Calculated properties

Within r2SCAN+rVV10, the polar Pca2₁ phase of ZrO2 with 6.25 cat.% La and 6.25 cat.% Nb ((001) film, 0% biaxial strain, Zr28La2Nb2O64 SQS cell, homogeneous polarization switching via the tetragonal phase) is found to have a volume per cation at the transition state of 34.58 Å^3 and a calculated bandgap energy (at the transition state) of 3.75 eV.
Within r2SCAN+rVV10, the polar Pca2₁ phase of HfO2 with 3.12 cat.% Sr and 3.12 cat.% W (cell relaxed to zero stress, single Hf30SrWO64 SQS, all units switched together through Pbcm, oxygen penetrating the cation planes) is found to have a volume per cation at the transition state of 32.64 Å^3 and a calculated bandgap energy (at the transition state) of 2.75 eV.
Ti-doped polar orthorhombic ZrO2 (Pca2₁) with Ti on 12.5% of cation sites (ε = 0% (biaxial), (001) film, Zr28Ti4O64 SQS supercell, uniform P reversal, oxygen moving across the cation planes via a Pbcm structure) was studied in r2SCAN+rVV10, where its volume per cation at the transition state equals 32.66 Å^3 and its calculated bandgap energy (at the transition state) equals 3.41 eV.
Within r2SCAN+rVV10, antipolar orthorhombic (Pbca) HfO2 co-doped with 3.12 cat.% Sr and 6.25 cat.% Nb (0 GPa, Hf29Nb2SrO64 quasirandom supercell, single configuration) is found to have a cell volume normalized per cation site of 33.05 Å^3.
layered hexagonal Al0.75Sc0.25N with Si donors on 6.25% of the cation sublattice and compensating metal-site vacancies on 2.08% of it, flat layers imposed (pinned to the wurtzite polymorph's (0001) surface mesh, biaxial in-plane strain of -3%, cation disorder from a single Al32Sc12Si3N48 SQS) was studied in r2SCAN+rVV10, where its cell volume normalized per cation site equals 19.84 Å^3, its lattice constant ratio (c/a) equals 1.514 and its average in-plane normal stress, (σ_1 + σ_2)/2, tension positive equals -42.5 GPa.
Within r2SCAN+rVV10, polar orthorhombic (Pca21) Hf0.5Zr0.5O2 with Sc on 6.25% of the cation sites and H on 3.12% of the anion sites (no applied stress, Hf15Zr15Sc2O62H2 quasirandom supercell (one configuration), homogeneous reversal via polar-spacer layer interchange) (remark: another path to the same state is lower) is found to have a volume per cation at the transition state of 35.74 Å^3 and a calculated bandgap energy (at the transition state) of 4.77 eV.
Within r2SCAN+rVV10, vacancy-compensated Nd-doped Pca2₁ HfO2, Nd on 6.25% of cation sites and vacancies on 1.56% of O sites (ε = -2% (biaxial), (001) film, Hf30Nd2O63 SQS supercell, uniform P reversal, oxygen moving across the cation planes via a Pbcm structure) (remark: 4f levels left out) is found to have a volume per cation at the transition state of 32.59 Å^3 and a calculated bandgap energy (at the transition state) of 3.82 eV.
Within r2SCAN+rVV10, vacancy-compensated Ba-doped Pca2₁ Hf0.5Zr0.5O2, Ba on 3.12% of cation sites and vacancies on 1.56% of O sites (ε = -1% (biaxial), (001) film, Zr16Hf15BaO63 SQS supercell, uniform P reversal, oxygen moving across the cation planes via a Pbcm structure) is found to have a volume per cation at the transition state of 32.96 Å^3 and a calculated bandgap energy (at the transition state) of 4.10 eV.